Simulation summary

With PBEsol, we obtain for a Sb atom occupying a Zn lattice site (site 1 of 2) in CdHgSe2Te2Zn2 [Pm] (doped with 12.5% antimony) an a-axis length of 7.502 Å, a b of 4.354 Å, a c of 7.557 Å, a mean dopant–neighbour distance over the 4 closest atoms of 2.928 Å and a change in average atomic volume of 3.522 %. With RPBE, we obtain for the (001) face of B20 GeMn (d_slab = 6.9 Å) a total magnetic moment per atom of 1.0 Bohr magnetons per atom. With r2SCAN, we obtain for the (110) face of HfMgN2 [I-42d] (d_slab = 8.6 Å) an ionization potential (IP) of 4.1 eV. With LDA, we obtain for a free-standing 2D crystal of HO3PSn [Cc] (1 monolayer) an ionization potential (IP) of 6.2 eV. With PBE, we obtain for P substituting for Se (next to 1 Mg and 3 Zn) in MgZnSe2 [P3m1] (under -0.8% of biaxial strain in the (0001) plane, 1 in 18) (remark: doubtful: it includes the strain energy of another functional's geometry) a substitution energy of 2.3 eV. With PBE, we obtain for the (0001) face of β-Ge3N4 [P63/m] (d_slab = 6.2 Å) an electron affinity (EA) of 5.1 eV. With rev-vdW-DF2, we obtain for AlB5N6 [Cm] a mean interlayer d-spacing of 5.898 Å. Calculations on a neutral native Sn interstitial in SSeSn [P-3m1] (24-atom supercell, referenced to the pure elements) with r2SCAN+D3(BJ) yield a formation enthalpy of 0.9 eV. Calculations on a neutral O vacancy (next to 2 Ga and 1 In) in InGaAl2O6 [P1] (30-atom cell, from the pure elements) with r2SCAN yield a formation enthalpy of 3.2 eV. Calculations on a Ge atom occupying a N lattice site in cubic InN (1 in every 16 substituted) with revTPSS (remark: doubtful: it includes the strain energy of another functional's geometry) yield a substitution energy of 2.3 eV. Calculations on an In atom occupying a Ge lattice site (site 1 of 2) in Ge2SbScTe5 [P3m1] (1 in every 8 substituted) with rVV10 yield a substitution energy of -0.1 eV. Calculations on WSiC2 [R3m] with PBEsol yield a density of states N(E) averaged over approximately E_F ± 0.2 eV of 0.393 states/eV per atom and an average Fermi velocity of 3.451 10⁵ m/s. Calculations on a free-standing 2D crystal of ordered InTe0.5Se0.5 [P63mc] (3 layers thick) with r2SCAN+D3(BJ) yield a computed VBM–CBM gap of 0.9 eV. With HSE06@PBE, we obtain for a (010) film of ZrSiN2F2 (about 7 Å thick (on the ordered crystal's own axes), with Cl for the outermost F) a computed VBM–CBM gap of 4.3 eV. Calculations on C2InV [R3m] with rSCAN (remark: doubtful: it includes the strain energy of another functional's geometry) yield a ΔE_f of 0.5 eV/atom. Calculations on the (100) face of Ca2MgPdPt [Imm2] (d_slab = 4.3 Å) with PBE yield a WF of 3.2 eV. With PBEsol, we obtain for AlInPSb [P3m1] a ΔE_f of -0.1 eV/atom. Calculations on a Pt atom occupying a Cu lattice site in Cu2LaSi2 [I4/mmm] (1 in every 10 substituted) with r2SCAN yield a substitution energy of -1.3 eV. Calculations on the (110) face of ordered PbS0.5Se0.5 [P4/mmm] (d_slab = 12.2 Å) with PBE yield a surface formation energy of 0.2 J/m2. With LDA, we obtain for the (10-10) face of AsGa6P2Sb3 [P31m] (d_slab = 18.7 Å) an ionization potential (IP) of 4.6 eV. Calculations on the (10-10) face of alpha-NiS [P63/mmc] (d_slab = 12.0 Å) with PBE yield a mean nearest-neighbour distance of 2.341 Å, a geometric slab thickness excluding atomic radii of 10.82 Å and a shortest interatomic distance of 2.326 Å. With PBEsol, we obtain for the (110) face of ordered Hf0.5Zr0.5O2 [I41/a] (d_slab = 7.1 Å) a surface formation energy of 1.2 J/m2. Calculations on a Ti atom occupying a Sb lattice site (site 1 of 3) in a sheet of BiSb3Se6 (1 in every 6 substituted) with r2SCAN yield a substitution energy of -2.4 eV. With r2SCAN, we obtain for N substituting for O (site 5 of 6) in SnSiO4 [P2] (8.33% N) (remark: doubtful) a computed maximum bandgap in the neighbourhood of the Fermi energy of 1.331 eV.